According to RPBE on rescaled r2SCAN geometries, a free-standing 0.62 nm thick (111) film of NiSi2 (Fm-3m) (6 atomic layers, both faces Si-terminated and cut 0.78 Å above the next Ni layer, with 8 F atoms/nm² adsorbed in an ordered layer on the top face) (remark: not checked against measurements) has an adsorption energy per F atom relative to ½ F2 (negative = bound, no ZPE) of -3.79 eV.